* monoclinic CuCd₂GaS₄ (space group Cm, no. 8), (010) face: DFT (r2SCAN) valence band maximum below the vacuum level 5.1 eV
* InSe2 (space group C2/m), (001) surface: r²SCAN+rVV10 valence band maximum below the vacuum level 5.9 eV